{"compound": "Sb6Se4Te5", "space_group": "P-1", "system": "neutral Se vacancy (6-fold site), 30-atom cell, from the pure elements", "method": "HSE06+D3(BJ)", "remark": "doubtful: it includes the strain energy of another functional's geometry", "E_form [eV]": 2.02}
{"compound": "trigonal ordered Hf0.25Zr0.75Zn2", "space_group": "P3m1", "system": "neutral vacant Zr site (next to 3 Hf, 12 Zn and 1 Zr), pure-element reservoirs, 36-atom supercell", "method": "PET-MAD-S 1.6 (machine-learned potential)", "E_form [eV]": 2.10}
{"compound": "trigonal BaV2F6", "space_group": "P-31m", "system": "neutral vacant F site, pure-element reservoirs, 27-atom supercell", "method": "GGA-PBEsol", "remark": "not the ground state", "E_form [eV]": 5.63}
{"compound": "monoclinic RhPt2Bi4", "space_group": "C2/m", "system": "neutral Rh-on-Bi antisite (5-fold site), pure-element reservoirs, 28-atom supercell", "method": "HSE", "remark": "doubtful: it includes the strain energy of another functional's geometry", "E_form [eV]": 2.50}
{"compound": "tetragonal AgBiW2O8", "space_group": "I-4", "system": "neutral interstitial Li, pure-element reservoirs, 24-atom supercell", "method": "HSE", "remark": "doubtful: it includes the strain energy of another functional's geometry", "E_form [eV]": -0.30}
{"compound": "Sr2MnSi2O7", "space_group": "P-421m", "system": "neutral Mn vacancy, 48-atom cell, from the pure elements", "method": "HSE", "E_form [eV]": 5.73}
{"compound": "Chevrel-phase Mo6AgSe8", "system": "neutral vacant Se site (next to 4 Mo), pure-element reservoirs, 30-atom supercell", "method": "vdW-DF", "remark": "doubtful: it includes the strain energy of another functional's geometry", "E_form [eV]": 1.49}
{"compound": "tetragonal MgScHfFe", "space_group": "P4mm", "system": "neutral Hf interstitial, pure-element reservoirs, 32-atom supercell", "method": "HSE", "remark": "doubtful: it includes the strain energy of another functional's geometry", "E_form [eV]": 3.19}
{"compound": "KH3O2", "space_group": "P21/c", "system": "neutral O vacancy (6-fold site), 24-atom cell, from the pure elements", "method": "TM", "remark": "doubtful: it includes the strain energy of another functional's geometry", "E_form [eV]": 3.53}
{"compound": "In8Te3Se3S2", "space_group": "Pm", "system": "neutral S-on-In antisite (site 8 of 8), 32-atom cell, from the pure elements", "method": "r2SCAN+D3(BJ)", "E_form [eV]": 1.86}
{"compound": "hexagonal Mg3Y3CuGe2", "space_group": "P-62m", "system": "neutral interstitial H, pure-element reservoirs, 27-atom supercell", "method": "HSE", "remark": "doubtful: it includes the strain energy of another functional's geometry", "E_form [eV]": -0.17}
{"compound": "rhombohedral ordered Sn0.1875Ge0.4375Si0.375", "space_group": "R3m", "system": "neutral vacant Si site (site 1 of 6), pure-element reservoirs, 48-atom supercell", "method": "vdW-DF2", "remark": "doubtful: it includes the strain energy of another functional's geometry", "E_form [eV]": 1.51}